## Ga on Nb's site in amorphous NbN, mean over sites
r2SCAN results
remark: not checked against measurements; a learned potential made the glass
substitution energy with bulk Ga and bulk Nb as reference states: 2.28 eV

## single gas-phase pair of neutral Os and Ir atoms, lowest-lying state found, measured from the free-atom dissociation limit
scalar-relativistic r2SCAN results
remark: not checked against measurements
interaction energy at a separation of 0.45 Å: 7683.5 eV
interaction energy at a separation of 0.5 Å: 5381.0 eV
interaction energy at a separation of 0.6 Å: 2729.4 eV
interaction energy at a separation of 0.7 Å: 1496.3 eV
interaction energy at a separation of 0.8 Å: 855.2 eV
interaction energy at a separation of 0.9 Å: 501.3 eV

## BaF2(111) surface, reaction Ba(py)* + 2 F* → Ba vacancy + BaF2(py)(g) (py = pyridine) at a top Ba atom (originally bonded to 7 F), A = 1.48 nm² per surface cell
RPBE//r2SCAN+rVV10 results
remark: not checked against measurements
desorption energy (E_des) of the etch product: 3.66 eV

## In diffusion along the coincidence interface of Cu(111) with Ru(0001), 13:12 interface supercell, azimuthal rotation 16.1°, misfit strain of -2.7% and -2.7% taken up by Ru
r2SCAN results
remark: this method missed its lab check; an idealized interface
ΔE for moving the solute from its most stable bulk Cu site to the segregation site (negative = downhill): -0.32 eV

## clean InN(000-1) surface with indium adatoms in a (2×2) arrangement, reaction H2(g) → H* + H* (dissociative adsorption; H goes to the N rest atom and H to the In adatom) at an adatom and the nearest rest atom (bare In and bare N), lateral cell area of 1.30 nm²
transition-state theory on r2SCAN+rVV10 results
remark: this method missed its lab check on barriers
log10 of the reaction rate per free site in s⁻¹ from the gas at 1 Torr and 400 °C: 2.6
log10 of the reaction rate per free site in s⁻¹ from the gas at 1 Torr and 550 °C: 2.8
log10 of the reaction rate per free site in s⁻¹ from the gas at 1 Torr and 700 °C: 3.0

## N on O's site near the interface of Al2O3 on GaN(0001), 4.7 Å into the amorphous Al2O3 from interface 1, the Ga face, (0001), of GaN against Al2O3, at a site bonded to 3 Al
TASK results
remark: one site in one model; shallow levels aren't counted
stable defect charge at EF − EV = 0, with EV that of GaN: 0.00 e
q(EF = E_CBM), GaN: -1 e

## Mn(CO)4⁺ + SiH3 + 2e⁻ channel in electron ionization of gas-phase Mn(SiH3)(CO)4
r2SCAN-D4//ωB97X-D3(BJ) results
remark: not checked against measurements; a ground state's spin is unsure
thermodynamic energy threshold E_thr at 0 K: 10.35 eV

## (0001) surface of β-Si3N4 bearing 6.0 NH2 and 6.0 NH per square nanometer, band of the scissor of NH2 bonded to Si (the higher in wavenumber of 2 such; one mode per cell) at the reacting site after the step N-H* + N-Hf(NH2)3* → (N)2Hf(NH2)2* + NH3 (earlier: HfCl4 binds at N-H and loses Cl as HCl, then NH3 replaces the grafted group's Cl with NH2, releasing HCl (three times)), A_cell = 1.5 nm²
PBEsol results
remark: not checked against measurements; the product may have lower forms; rough, from few k-points
IR band intensity per simulation cell (sum over both field directions parallel to the surface): 130 km/mol

## CHCO/Ir(100)
rev-vdW-DF2 results
remark: this method missed its lab check
formation energy referenced to gas-phase CH4, H2O and H2: 1.96 eV

## OsAl (space group Pm-3m), freestanding 0.45-nm-diameter nanowire oriented along the [110] direction, Al3Os2 per period, 5 atoms in total
PBEsol on rescaled r2SCAN geometries results
remark: partly reconstructed from the ideal cut
density of states at the Fermi level: 1.12 states/(eV atom)

## amorphous In-Zn oxide (In:Zn = 5:1), O atom (bonded to 4 In; 3.57 Å from the defect) at an O vacancy (charge +2; the missing O was bonded to 3 In; nearest metals In at 2.2 Å, In at 2.4 Å, In at 2.7 Å, Zn at 2.9 Å and In at 3.4 Å)
LAK on r2SCAN geometries results
remark: such values missed their lab check; a learned potential made the glass
C_Q (e²qQ/h) of ¹⁷O: 2.23 MHz

## unsupported (0001)-oriented slab of 8 cation layers from the P-3m1 hexagonal polymorph of La2O3, indexing cell: 3.9 × 3.9 × 6.1 Å, adsorbates: none
one-shot HSE06 on r2SCAN+rVV10 orbitals and geometries results
remark: not checked against measurements; the k-mesh can miss a band edge
average ionization potential of the two surfaces: 6.40 eV
electron affinity averaged over both surfaces: 0.94 eV
calculated band-gap energy (counting any surface states): 5.46 eV

## pristine (101) facet of anatase TiO2, surface Ti atom (bonded to 5 O, and to I of the adsorbate; 0.8 Å below the adsorbate-free surface's top heavy atom) beside reacted SiH2I2 (split into H2ISi (on O and Ti) and I (on Ti)), adsorbate coverage of 0.86 per nm²
PBEsol ΔSCF on r2SCAN+rVV10 geometries results
remark: its lab check passed, but had no case like this; other products may be lower; less sure, as electrons probably drifted into a level that the hole pulls down; less sure for a transition metal in a compound
Ti 2p3/2 chemical shift referenced to the substrate's own Ti 2p3/2 line: -0.20 eV

## clean Ge(100)-p(2×2) with buckled dimers, F atom (bonded to C; one of 3 alike) of intact adsorbed CF3COOH, adsorbate coverage of 0.78 per nm²
HSE06 ΔSCF on r2SCAN+rVV10 geometries results
remark: not checked against measurements
F 1s core-level shift (CLS) from the line of F bound to C in gas-phase CF3COOH: -2.29 eV

## amorphous Ga-Zn mixed oxide with a molar Ga-to-Zn ratio of 1:1, no defects introduced
HSE06 ΔSCF on r2SCAN geometries results
remark: such values missed their lab check; a learned potential made the glass
change in mean BE difference (O 1s minus Zn 2p) relative to crystalline ZnO, upper extreme of 8 quenched samples: 0.03 eV
1σ of Δ⟨EB(O 1s) − EB(Zn 2p)⟩ over 8 quenched samples: 0.09 eV

## amorphous In-Ga mixed oxide with a molar In-to-Ga ratio of 2:1, O atom (neighbours Ga at 1.88 Å (which has 4 O), In at 2.09 Å (5 O), In at 2.13 Å (5 O); 2.59 Å from the defect) at an O vacancy (charge +2; the missing O was bonded to 4 In; nearest metals In at 2.1 Å, In at 2.2 Å, In at 2.4 Å, In at 2.7 Å and In at 3.2 Å)
HSE06 ΔSCF on r2SCAN geometries results
remark: not checked against measurements; a learned potential made the glass; without the cell's charged background, about 0.2 eV higher per unit of positive charge
O 1s chemical shift in binding energy, referenced to the average of all O sites in the defect-free film: 0.36 eV